Cr on B's site in BN (space group F-43m) (charge 0, spin 3/2, about C2v symmetry, nucleus: B with 4 N at 1.53 to 1.59 Å, 2.55 Å from the atom with the most spin, mean of 4 alike) was studied in HSE06 (remark: in a test radical the isotropic part was over 25% off the all-electron value), where its isotropic ¹¹B hyperfine coupling constant equals 3.96 MHz and its ¹¹B anisotropic hyperfine constant b (A∥ = a + 2b) equals 1.49 MHz.